Crystal & Space group & System & Method & CBM depth below vacuum [eV] \\
\hline
rhombohedral NaNCO & R3m, no. 160 & (11$\bar{2}$0)-oriented surface, film thickness 8.6 Å & r2SCAN & 1.26 \\
zinc-blende ScN & - & (110)-oriented surface, film thickness 10.3 Å & PBEsol & 2.04 \\